compound & method & remark & log10(k∞/s⁻¹) at 200 °C & log10(k∞/s⁻¹) at 300 °C & log10(k∞/s⁻¹) at 400 °C \\
\hline
the gas-phase reaction BiH2(iBu) → BiH3 + Me2C=CH2 & transition-state theory on PBE0-D3(BJ) & not checked against measurements; a lower saddle may have been missed & -9.5 & -5.4 & -2.6 \\
gas-phase reaction Sn(OMe)4 → SnH(OMe)3 + HCHO & transition-state theory on ωB97M-V//PBE0-D3(BJ) & not checked against measurements & -10.4 & -6.3 & -3.3 \\
gas-phase reaction Ge(nPr)4 → GeH(nPr)3 + propene & transition-state theory on CCSD(T)//PBE0-D3(BJ) & not checked against measurements & -27.0 & -19.8 & -14.8 \\
the gas-phase reaction SeH(SH) → Se + H2S & transition-state theory on ωB97M-V//PBE0-D3(BJ) & not checked against measurements; the saddle lies below the separated products; the products need a change of spin & -5.0 & -1.9 & 0.4 \\